Calculated properties

DFT (LDA) gives hexagonal LaScO$_{3}$ (11-20) (No. 187) (11.9 Å slab) (remark: doubtful: it includes the strain energy of another functional's geometry) a specific surface energy of 1.75 J/m2. DFT-PBEsol gives the (100) surface of CaCu2GeS4 (I-42m) (14.5 Å film) a specific surface energy of 0.72 J/m2. DFT-HSE06 gives the (110) surface of Mn4FePtNi4 (P4mm) (8.2 Å film) (remark: doubtful: it includes the strain energy of another functional's geometry) a specific surface energy of 1.82 J/m2. WC gives the (100) surface of TaPd (P4/nmm) (9.8 Å film) (remark: doubtful: it includes the strain energy of another functional's geometry) a specific surface energy of 2.87 J/m2. DFT-PBEsol predicts that orthorhombic La$_{2}$NiS (001) (No. 63) (8.2 Å slab) has a specific surface energy of 1.12 J/m2. DFT-r2SCAN gives tetragonal NbRh$_{4}$Al$_{5}$ (110) (No. 123) (4.2 Å slab) a specific surface energy of 2.04 J/m2. DFT-PBEsol gives cubic YRhPdZn (110) (No. 216) (6.8 Å slab) a specific surface energy of 1.28 J/m2. DFT-PBEsol gives orthorhombic MgScNi (001) (No. 63) (9.4 Å slab) a specific surface energy of 1.40 J/m2. DFT-HSE06 gives tetragonal HfS (110) (No. 109) (13.1 Å slab) (remark: doubtful: it includes the strain energy of another functional's geometry) a specific surface energy of 1.78 J/m2. DFT-PBEsol predicts that the (11-20) surface of NbTi2C3 (P-3m1) (9.2 Å film) has a specific surface energy of 3.84 J/m2. DFT (LDA) gives tetragonal MgLa$_{2}$Al (110) (No. 123) (10.7 Å slab) (remark: doubtful: it includes the strain energy of another functional's geometry) a specific surface energy of 0.95 J/m2. r2SCAN+SOC gives tetragonal MoIr$_{3}$Al$_{2}$ (110) (No. 123) (8.1 Å slab) a specific surface energy of 2.66 J/m2. DFT-HSE06 gives tetragonal RhPd$_{8}$ (100) (No. 139) (8.2 Å slab) (remark: doubtful: it includes the strain energy of another functional's geometry) a specific surface energy of 1.63 J/m2. LDA (VWN) predicts that the (110) surface of WCo3Al2 (P4/mmm) (7.7 Å film) (remark: doubtful: it includes the strain energy of another functional's geometry) has a specific surface energy of 2.96 J/m2. DFT-HSE06 gives tetragonal Ru$_{3}$PtGeSi$_{3}$ (110) (No. 99) (8.5 Å slab) (remark: doubtful: it includes the strain energy of another functional's geometry) a specific surface energy of 1.02 J/m2. GAM gives monoclinic CsZnBr$_{3}$ (001) (No. 12) (11.6 Å slab) (remark: doubtful: it includes the strain energy of another functional's geometry) a specific surface energy of 0.08 J/m2. r2SCAN+D3(BJ) predicts that the (001) surface of SnGeO4 (C2/m) (7.4 Å film) has a specific surface energy of 0.75 J/m2. vdW-DF-cx gives the (100) surface of BaPdSn3 (I4mm) (4.9 Å film) (remark: doubtful: it includes the strain energy of another functional's geometry) a specific surface energy of 0.84 J/m2. DFT-HSE06 predicts that orthorhombic Hf$_{3}$NbCN$_{2}$ (010) (No. 44) (11.3 Å slab) (remark: doubtful: it includes the strain energy of another functional's geometry) has a specific surface energy of 1.55 J/m2. DFT (LDA) gives K2NiF4-type Ca$_{2}$SiO$_{4}$ (001) (5.8 Å slab) (remark: doubtful: it includes the strain energy of another functional's geometry) a specific surface energy of 1.01 J/m2. DFT-PBEsol predicts that the (100) surface of Hf2N2Se (Immm) (12.4 Å film) has a specific surface energy of 1.76 J/m2. HSE12 predicts that monoclinic Mg$_{2}$Pd$_{4}$Sn$_{3}$ (001) (No. 12) (9.1 Å slab) (remark: doubtful: it includes the strain energy of another functional's geometry) has a specific surface energy of 1.01 J/m2. DFT-r2SCAN predicts that orthorhombic Mg$_{3}$S$_{2}$Se (100) (No. 71) (7.4 Å slab) has a specific surface energy of 0.88 J/m2. DFT-HSE06 gives the (101) surface of KGaPo2 (I4/mcm) (8.2 Å film) a specific surface energy of 0.24 J/m2.